Simulation summary

Within transition-state theory on rev-vdW-DF2//r2SCAN+rVV10 (no better than guessing on published processes), the initial uptake of tetrakis(dimethylamido)molybdenum with no inhibitor on TiN(111) bearing a full monolayer of O on the next N sites, one third of them capped with H, vs. amorphous SiO2 at 4.1 OH/nm² (under 10 Pa of precursor) (remark: this method missed its lab check on sticking probabilities; first steps on ideal surfaces, not a film's selectivity; one patch of a glass that a learned potential made; the slab has a lower form; this approach missed its lab check on selectivity; uptake on SiO2 may be too high; uptake on oxidised TiN is rough) is found to have a decimal log of the ratio of uptake rates on oxidized TiN and on SiO2 at 150 °C of -0.1, a decimal log of the ratio of uptake rates on oxidized TiN and on SiO2 at 250 °C of -1.3 and a decimal log of the ratio of uptake rates on oxidized TiN and on SiO2 at 350 °C of -2.3.